DFT results

monoclinic Ag2 P1 Rb1 S3 Se1 in Cm, No. 8; r2SCAN with spin–orbit coupling; valence-band spin splitting 0.00 meV; valence-band spin-splitting coefficient α 0.12 eV Å; conduction band spin-splitting energy 0.00 meV; spin-splitting coefficient α for conduction electrons 0.06 eV Å
triclinic H7 O9 P3 Rb2 in P-1, No. 2; r2SCAN with spin–orbit coupling; valence-band spin splitting 0.00 meV; valence-band spin-splitting coefficient α 0.00 eV Å; conduction band spin-splitting energy 0.00 meV; spin-splitting coefficient α for conduction electrons 0.00 eV Å
PbAl2GeO6 in C2/c; r2SCAN with spin–orbit coupling; valence-band spin splitting 0.00 meV; valence-band spin-splitting coefficient α 0.00 eV Å; conduction band spin-splitting energy 0.00 meV; spin-splitting coefficient α for conduction electrons 0.00 eV Å
monoclinic Ag1 O8 W2 Y1 in C2/m, No. 12; r2SCAN with spin–orbit coupling; valence-band spin splitting 0.00 meV; valence-band spin-splitting coefficient α 0.00 eV Å; conduction band spin-splitting energy 0.00 meV; spin-splitting coefficient α for conduction electrons 0.00 eV Å